| crystal | system | method | remark | thermodynamic charge transition level ε(-1/-2) referenced to the Al₀.₅Ga₀.₅N valence band maximum [eV] | energy from the -1/-2 defect transition level up to the Al₀.₅Ga₀.₅N CBM [eV] | thermodynamic charge transition level ε(-2/-3) referenced to the GaN valence band maximum [eV] | energy from the -2/-3 defect transition level up to the GaN CBM [eV] | thermodynamic charge transition level ε(-2/-3) referenced to the Al₀.₅Ga₀.₅N valence band maximum [eV] | energy from the -2/-3 defect transition level up to the Al₀.₅Ga₀.₅N CBM [eV] |
|---|---|---|---|---|---|---|---|---|---|
| V_Al near the interface of coherently strained Al₀.₅Ga₀.₅N on GaN(0001) | 1.0 Å from interface 2 into the Al₀.₅Ga₀.₅N facing the N-polar (000-1) face of GaN, bonded to 4 N | hybrid DFT (HSE06) | one site in one model; this method missed its lab check | 2.09 | 2.05 | 2.09 | 1.12 | 2.45 | 1.70 |